Calculated properties

## monoclinic Sc6SnSb2Se3 (C2/m)
r2SCAN results
ωp: 3.69 eV
RMS Fermi velocity: 5.79 ×10⁵ m/s
bulk resistivity × electron mean free path: 21.5 ×10⁻¹⁶ Ω m²
ωp,min: 3.55 eV
largest principal value of ωp: 3.80 eV
resistivity × MFP along the best axis: 20.5 ×10⁻¹⁶ Ω m²

## orthorhombic PbCuScSe3 (Cmcm)
HSE06 results
calculated band-gap energy: 1.5 eV

## Sr2CaRhO6 (Fm-3m)
r2SCAN results
mean atomic volume: 14 Å3/atom

## orthorhombic Li7(NH)3(NH2) (Pna21)
r2SCAN shifted to the HSE06 gap results
refractive index along the a axis at 589 nm: 1.79
real part of the refractive index for E ∥ b at 589 nm: 1.81
n (E ∥ c, λ = 589 nm): 1.78

## triclinic Fe4As5O13 (P-1)
r2SCAN+U results
Curie–Weiss temperature: -185 K

## Sc2WNi9 (P4/mmm)
r2SCAN results
scandium 3d occupation number per atom: 2.1
centre of gravity of the occupied Sc 3d states with respect to the Fermi energy: -2.94 eV
tungsten 5d occupation number per atom: 5.1
centre of gravity of the occupied W 5d states with respect to the Fermi energy: -4.21 eV
nickel 3d occupation number per atom: 8.9
centre of gravity of the occupied Ni 3d states with respect to the Fermi energy: -2.39 eV

## monoclinic Cd2Sn2SbAs3 (C2)
r2SCAN+rVV10 results
K/G: 2.28
longitudinal sound velocity vL: 3.87 km s⁻¹
S-wave velocity VS: 2.04 km s⁻¹
average speed of sound: 2.28 km s⁻¹
Debye temperature θD: 220 K
minimal lattice thermal conductivity (k_min): 0.46 W/(m·K)

## cubic TiFeRuRh (F-43m)
r2SCAN results
shortest Fe–Ru distance: 2.62 Å
shortest Ti–Rh distance: 2.62 Å
shortest Ti–Ru distance: 2.62 Å